{"formula": "OV⁰ in 3C-SiC with cap Sn+Sn+Sn at (+0.8, +0.8, 0)% strain", "xc": "Our DFT code (r2SCAN)", "zero-phonon line (ZPL) [eV]": 1.210, "Stark-effect dipole Δp_z [D]": -1.21}
{"formula": "NV⁻ in strained 3C-SiC (back-site C, ε = (−2, −2, +0.5)%)", "xc": "VASP (PBE, k-mesh)", "zero-phonon line (ZPL) [eV]": 1.045, "spontaneous emission lifetime [ns]": 81.8, "Stark-effect dipole Δp_z [D]": 0.540}